Task: estimate the r2SCAN result for CdHg4STe4 in Imm2 (remark: without LO-TO splitting).
Answer: maximum zone-center phonon frequency (no LO-TO splitting) 228 cm^-1

Q: What does HSE06+D3 give for InBr2 in C2/m?
A: The computed bandgap is 3.20 eV.

Task: estimate the r2SCAN result for HfNiC in P-62m.
Answer: computed bandgap 0.00 eV

Task: estimate the SCAN result for CaNiRuGe2 in I-4m2 (remark: doubtful: it includes the strain energy of another functional's geometry).
Answer: E_form -0.63 eV per atom

Task: estimate the HSE06 result for TiMnRhSi in F-43m.
Answer: computed smallest valence-to-conduction band gap at the same k-point 1.784 eV, hole effective mass mh* harmonically averaged over directions 0.401 m0, modulus of rigidity (Hill average) 151.1 GPa, VRH-averaged elastic modulus E 375.3 GPa, elastic constant C11 447.8 GPa and elastic constant C12 140.2 GPa

Experimentally, Si0.5Ge0.5 (alloy, amorphous) has an optical gap of 1.45 eV (film, hydrogenated a-Si,Ge:H, about 50 at.% Ge, glow discharge, Tauc plot).
Q: What does HSEsol give for ordered Si0.5Ge0.5 in P-3m1?
A: The computed bandgap is 0.68 eV.

Q: What does r2SCAN give for ordered Ta0.25Nb0.75NO in Cm?
A: The mean interatomic distance between tantalum and its 6 nearest neighbouring atoms is 2.067 Å and the mean interatomic distance between niobium and its 6 nearest neighbouring atoms is 2.058 Å.

Task: estimate the PBEsol result for Au2In3Sb in P-4m2.
Answer: resistivity ρ at 300 K 21.7 μΩ cm